Calculated properties

| compound | symmetry | method | result |
|---|---|---|---|
| monoclinic LaPSe4 | P2_1/m | r²SCAN+rVV10 | elastic constant (C44) 5.0 GPa; elastic constant (C55) 13.1 GPa; elastic constant (C66) 4.8 GPa; elastic constant (C15) 6.0 GPa; elastic constant (C25) -1.0 GPa; elastic constant (C35) 1.0 GPa |
| triclinic C13H17BO3 | P-1 | r²SCAN+rVV10 | elastic constant (C44) 5.5 GPa; elastic constant (C55) 3.9 GPa; elastic constant (C66) 2.8 GPa; elastic constant (C14) 0.0 GPa; elastic constant (C15) -1.0 GPa; elastic constant (C16) 1.2 GPa |
| trigonal SnMn2Cl6 | P-31m | r²SCAN+U+rVV10 | elastic constant (C11) 65.6 GPa; elastic constant (C12) 36.0 GPa; elastic constant (C13) 32.4 GPa; elastic constant (C33) 48.9 GPa; elastic constant (C44) 18.4 GPa; elastic constant (C15) -7.4 GPa |
| orthorhombic NiMg5La | Cmcm | r2SCAN | elastic constant (C11) 71.9 GPa; elastic constant (C12) 29.8 GPa; elastic constant (C13) 41.4 GPa; elastic constant (C22) 90.6 GPa; elastic constant (C23) 26.7 GPa; elastic constant (C33) 63.7 GPa |
| monoclinic ZnAu2IrBa8 | P2/m | r2SCAN | elastic constant (C46) -0.5 GPa |
| cubic Ir2FeMg | Fm-3m | r2SCAN | elastic constant (C11) 314 GPa; elastic constant (C12) 159 GPa; elastic constant (C44) 136 GPa |
| monoclinic La2N2S | C2/c | r2SCAN | elastic constant (C46) -13.2 GPa |
| V2Ta Laves phase | Fd-3m | r2SCAN | elastic constant (C11) 268 GPa; elastic constant (C12) 179 GPa; elastic constant (C44) 25.6 GPa |
| monoclinic ZrHfSe6 | Pm | r²SCAN+rVV10 | elastic constant (C46) 0.6 GPa |
| monoclinic SnPdNi | P2_1/m | r2SCAN | elastic constant (C44) 64.4 GPa; elastic constant (C55) 38.9 GPa; elastic constant (C66) 60.8 GPa; elastic constant (C15) -10.3 GPa; elastic constant (C25) -10.3 GPa; elastic constant (C35) -28.2 GPa |
| tetragonal TiMnN2 | I4_1/amd | r2SCAN | elastic constant (C11) 474 GPa; elastic constant (C12) 135 GPa; elastic constant (C13) 143 GPa; elastic constant (C33) 258 GPa; elastic constant (C44) 151 GPa; elastic constant (C66) 166 GPa |
| tetragonal Ga4Ir3MgSr2 | P-4m2 | r2SCAN | elastic constant (C11) 126 GPa; elastic constant (C12) 75.2 GPa; elastic constant (C13) 92.4 GPa; elastic constant (C33) 133 GPa; elastic constant (C44) 40.5 GPa; elastic constant (C66) 28.9 GPa |